| Compound | Space group | Case | Theory | Remark | Binding energy E_b between the vacancy and the Cl interstitial (zero-point vibrations omitted, positive if binding is favourable) [eV] | Cl–vacancy binding energy (relative to interstitial Cl, positive for attraction, with r2SCAN ZPE correction) [eV] |
|---|---|---|---|---|---|---|
| V2AlC | P63/mmc | Cl trapped at a vacancy of Al, Cl next to 3 V | PBEsol on rescaled r2SCAN geometries | not checked against measurements | 3.96 | 3.97 |